Fe8 Mn1 Pd1 Pt2 (space group Amm2), +6.75% shear strain between [001] and [010] | DFT (r2SCAN) (remark: not the ground state) | net moment 2.39 μB/atom
As1 In5 Sb2 Sn1 Te1 (space group P1) | DFT (r2SCAN) | lattice constant a 6.503 Å | lattice constant b 7.952 Å | lattice constant c 7.953 Å | density 5.510 g/cm³ | mean distance to the nearest neighbour 2.750 Å
RbMg4Sb3 (space group P4/mmm), -0.5% uniaxial strain along [001] | hybrid DFT (HSE06) | volume 31.3 Å³/atom
Au3 Ba2 (space group R-3m) | DFT (PBEsol) | density of states within about 0.2 eV of the Fermi level 0.487 states/eV per atom
Pt2Ni3In4 (space group P3m1) | DFT (PBEsol) | lowest optical phonon at the zone centre (negative if imaginary) 59.89 cm⁻¹
BaAg2SbSi (space group I4mm), on the lattice of BaAg2GeSi | hybrid DFT (HSE06) | calculated band gap 0.00 eV
C1 Ga1 Mo2 (space group P-6m2), +2.25% shear strain between [1-100] and [11-20] | DFT (r2SCAN) (remark: doubtful: the average over energy may be far from the value at the Fermi level itself, and can even change the other way) | density of states within about 0.2 eV of the Fermi level 0.548 states/eV per atom
Hf4C2AsSe (space group P-6m2) | DFT (PBEsol) | volume 15.5 Å³/atom